{"formula": "Si(100)-(2×1), with one F on each dimer atom", "case": "one impact of a neutral 5 eV H atom, incident along the normal, aimed at a point 0.1 Å from the highest Si atom, on a line that passes 0.59 Å from F 1.5 Å above the top and 0.10 Å from Si at the top, slab at 0 K", "xc": "r2SCAN molecular dynamics", "remark": "the total energy wasn't well conserved; one trajectory, not a mean", "highest recoil energy among the slab's silicon atoms [eV]": 0.25, "highest recoil energy among the slab's fluorine atoms [eV]": 0.45}
{"formula": "gas-phase abstraction WH2Cp2 + O → WHCp2 + OH", "xc": "ωB97X-D3(BJ)", "W–H interatomic distance for the bond that reacts in the first reactant [angstrom]": 1.70, "MBO of the reacting W–H bond in reactant 1": 0.90, "W partial charge in the first reactant (Hirshfeld scheme) [e]": 0.17}
{"formula": "interstitial C at the coincidence interface of Al-terminated θ-CuAl2(001) with N-terminated WC-type TaN(0001)", "case": "one solute atom per 1.08 nm², matched at 3:15 surface cells, rotated by 15°, TaN strained by 0.1% and -3.7%", "xc": "DFT-r2SCAN", "remark": "not checked against measurements; an idealized interface, with no sites tried inside the TaN", "lowest segregation energy relative to an interstitial site in bulk CuAl2 (negative = favored) [eV]": -0.53}
{"formula": "a-In–Ga–Zn–O with cation ratio In:Ga:Zn = 1:2:1", "case": "O atom (neighbours Ga at 1.95 Å (which has 4 O), Zn at 2.07 Å (3 O), Zn at 2.09 Å (5 O), In at 2.11 Å (4 O); 2.42 Å from the defect) at an O vacancy (charge 0; the missing O was bonded to 1 In, 1 Ga and 1 Zn; nearest metals Ga at 1.6 Å, Zn at 1.8 Å, In at 2.5 Å, Zn at 3.2 Å and Ga at 3.3 Å), 1 eV broadening, energies calibrated against the measured ZnO peak", "xc": "r2SCAN with half a core hole", "remark": "such values missed their lab check; a learned potential made the glass", "O K-edge absorption threshold (taken at a cross-section of 0.25 Mb) [eV]": 530.96, "intensity-weighted mean energy of the O K-edge absorption (528–548 eV) [eV]": 538.67, "energy of the 1st of 4 peaks in the oxygen K-edge X-ray absorption spectrum [eV]": 531.6, "energy of the 2nd of 4 peaks in the O K-edge XANES [eV]": 535.0, "energy of the 3rd of 4 peaks in the O K-edge XAS spectrum [eV]": 540.8, "photon energy of the 4th of 4 absorption maxima at the oxygen K edge [eV]": 546.8}